tetragonal hafnium aluminum niobium nitride (Hf₂AlNbN₄) (space group I4̄m2, no. 119); r2SCAN meta-GGA; density: 10.29 g/cm³; mean distance to the nearest neighbour: 2.106 Å; lattice constant a: 4.433 Å; lattice constant c: 8.755 Å; mean distance from the Al site to its 6 nearest neighbours: 2.136 Å